Calculated properties

an O vacancy with 2 N in place of 2 O beside it near the interface of SiO2 on the polar faces of GaN, 0.7 Å into the amorphous SiO2 from interface 1, the Ga face, (0001), of GaN against SiO2
functional: HSE06
remark: one site in one model; involves a charge at which two N have bonded as N2 or its anion; its depth differs with its charge
net spin moment (charge state +3): 1 μB
largest Hirshfeld spin of one atom, on N (charge state +3): 0.56 μB

a-HfO2/1L-WSe2 heterostructure, Se vacancy with added 2 H (charge 0; 2.0 Å into the monolayer WSe2 from the interface; nearest its centre are H at 0.9 Å, H at 1.0 Å and W at 2.3 Å) in a stack
functional: PBEsol on HSE06+D3(BJ) geometries
remark: atoms' shifts narrowly missed their lab check; one small model of the interface
initial-state Se 3d binding-energy shift caused by the defect (one atom 3.4 Å from the defect's centre): 0.05 eV
initial-state Hf 4f binding-energy shift caused by the defect (one atom 3.9 Å from the defect's centre): -0.01 eV
initial-state O 1s binding-energy shift caused by the defect (one atom 3.9 Å from the defect's centre): 0.07 eV
initial-state O 1s binding-energy shift caused by the defect (one atom 4.0 Å from the defect's centre): 0.04 eV
initial-state W 4f binding-energy shift caused by the defect (mean over 2 atoms 4.0 Å from the defect's centre): -0.02 eV
initial-state W 4f binding-energy shift caused by the defect (one atom 4.1 Å from the defect's centre): 0.01 eV

MgZnO2 (Pmc21) with W on 12.5% of the Mg sites (2.6×10²¹ cm⁻³), ordered alloy, periodic array of neutral dopants, at the undoped r2SCAN lattice, no spin-orbit coupling
functional: TASK on r2SCAN geometries
remark: not checked against measurements; the host is distorted throughout the cell
computed mean energy of the minority-spin impurity band in the gap (above the valence band edge): 2.45 eV
computed bottom of the minority-spin impurity band in the gap (above the valence band edge): 2.12 eV
computed top of the minority-spin impurity band in the gap (above the valence band edge): 2.58 eV
filling of the minority-spin impurity band in the gap: 100 %
share on W of the minority-spin impurity band in the gap: 21 %
share on W's neighbors of the minority-spin impurity band in the gap: 14 %

reaction Ti(N(CH3)2)2Cl2* → Ti(CH3NCH2)(N(CH3)2)Cl2* + H* on Si/Ti-terminated Ti5Si3(0001)
functional: rev-vdW-DF2
remark: this method missed its lab check; the program warned about an electronic state; the barrier may be far too high, as the path may not begin at the reactant's lowest pose; it probably has a faster way to split
activation barrier from the adsorbed reactant: 0.47 eV
energy of the transition state relative to the gas-phase reactant: -2.92 eV

bare Ge(100), with buckled dimers (p(2×2)), surface Ge atom (bonded to 3 Ge, and to Si of the adsorbate; 0.5 Å below the adsorbate-free surface's top heavy atom) beside reacted SiI4 (split into I2Si (on Ge) and 2 × I (on Ge)), coverage 0.78 per nm²
functional: r2SCAN+rVV10
remark: other products may be lower
shortest bond length Ge-Ge: 2.43 Å
longest bond length Ge-Ge: 2.51 Å
bond length Ge-Si (to the adsorbate): 2.48 Å

yttrium-doped wurtzite ZnO (4.17% of the cation sites) with 2.08% compensating cation vacancies, zero pressure, single Zn45Y2O48 SQS realization, uniform (no nucleation or domain walls) switching through the layered hexagonal structure
functional: PBEsol
remark: not checked against measurements; includes an atom's hop to another site
switching barrier: 123.5 meV per formula unit
energy of the reversed state relative to the start, with the dopants left in place: 2.5 meV per formula unit

Si–C cleavage reaction Si(OH)F2–CH3 + OH⁻ + N(CH3)4⁺ in water (cluster model of low-κ OSG), microsolvated by 3 additional H2O, c(preassociated etchant) = 1 mol/L, associative path
functional: LC-ωPBE-D3(BJ)/SMD//B3LYP-D4
remark: this method missed its lab check
Gibbs energy barrier at 25 °C (largest rise from the reactants or any minimum reached first): 144.9 kJ/mol
log10 of the Eyring rate per bond in s⁻¹ (25 °C, 1 mol/L of preassociated etchant): -12.6

symmetric Σ9 (221)[1-10] tilt boundary with Mn-for-Ni substitution in NiAl (CsCl prototype), 4.06 solute atoms/nm²
functional: PBEsol + Landauer transport
remark: the same calculation in r2SCAN missed its lab check on pure metals' clean boundaries; a lower structure may exist; the functionals differ widely on the added resistance; what a magnetic solute adds depends strongly on the functional; may not be converged
specific resistance of one spin channel alone (spin up): 2.03 fΩ m²
specific resistance of one spin channel alone (spin down): 2.53 fΩ m²

low-density a-InGaZnO4 model with ρ = 5.53 g·cm⁻³, Zn atom (bonded to 4 O; 3.36 Å from the defect) at an O vacancy holding one H (charge -1; as H on metal; the missing O was bonded to 1 Ga and 2 Zn; nearest metals Zn at 1.2 Å, Zn at 1.8 Å, Ga at 1.9 Å, Zn at 3.3 Å and Ga at 3.8 Å)
functional: r2SCAN
remark: such values missed their lab check; a learned potential made the glass; it may ionize in a larger cell; metals trap two of the electrons, and in HSE06 such forms are almost never as stable as charge +1; the sign means little, as η is near 1
quadrupole coupling C_Q of ⁶⁷Zn: -16.7 MHz
field-gradient asymmetry η: 0.97

(2×1) reconstruction of clean Si(001), reaction AlCl3(g) → AlCl2* + Cl* (dissociative adsorption; the two halves go to the two atoms of one dimer) at whichever two nearby dimer atoms give the lowest path (bare Si and bare Si), A_cell = 2.36 nm²
functional: r2SCAN+rVV10
remark: its k-points omit Γ, so the gap may be too wide
highest occupied level of the slab (before the step, relative to vacuum): -5.35 eV
lowest unoccupied level of the slab (before the step, relative to vacuum): -4.77 eV

amorphous Ga-Zn oxide (Ga:Zn = 1:1), Ga atom (bonded to 4 O; 3.36 Å from the defect) at an O vacancy holding two H (charge +2; as one H on metal and a hydroxyl; the missing O was bonded to 2 Ga and 1 Zn; nearest metals Ga at 1.7 Å, Ga at 1.9 Å, Zn at 2.3 Å, Zn at 2.7 Å and Ga at 3.4 Å)
functional: HSE06 on r2SCAN geometries
remark: such values missed their lab check; a learned potential made the glass
quadrupole coupling C_Q of ⁷¹Ga: 24.6 MHz

unsupported ultrathin film of rutile-phase TiO2 (P42/mnm) consisting of 6 cation planes parallel to (110), 2×1 cell, bare faces, 1 barium in place of titanium and 1 oxygen vacancy per 38 Å² cell, dopants in the first cation layer from the surface
functional: r2SCAN on r2SCAN+rVV10 geometries
remark: not checked against measurements
solution energy (taking up rock-salt BaO and giving off rutile TiO2): -0.470 eV per Ba
change on doping in the vacuum-level step (face near the dopants minus far face): -1.28 eV

amorphous SiO2 with 1.4 free OH per nm², reaction Si(hfac)4* + 4 H* (on O) → Si vacancy holding 4 H + Si(hfac)4(g) at a top Si atom (originally bonded to 4 O), 1.45 nm² cell
functional: rev-vdW-DF2//r2SCAN+rVV10
remark: not checked against measurements; a state may be metastable; another Si also takes a fifth neighbour, which the equation doesn't show; crowded by its periodic images; one patch of a glass that a learned potential made; the site is in a strained three-membered ring; the surface is metastable, as it has a lower form
desorption energy of the etch product: 1.35 eV

F on O's site in amorphous In-Ga-Zn oxide (In:Ga:Zn = 2:1:1)
functional: HSE06
remark: a learned potential made the glass; not checked against measurements
standard deviation over sites of the Fermi level, counted upwards from the conduction band minimum, at which the ion takes two electrons and parts into a neutral O vacancy and a distant ion (charge +1): 0.11 eV

one-layer CuGaP2S6 sheet adopting the CuInP2S6 structure, undistorted form, cell fixed to the polar phase
functional: r2SCAN
remark: not checked against measurements
energy relative to the polar form: 275.34 meV per 10-atom cell

neutral Si–O bond hydrolysis in Si(OSiH3)(OH)2–OH (SiO2 cluster model) in water, associative pathway in pure water, 3 extra explicit H2O
functional: DLPNO-CCSD(T)/CBS//B3LYP-D4 plus ωB97M-V/SMD solvation
remark: this method missed its lab check; the change with temperature is unreliable
log10 of the Eyring rate per bond in s⁻¹ (80 °C, in pure water): -2.8
log10 of the Eyring rate per bond in s⁻¹ (160 °C, in pure water): -1.9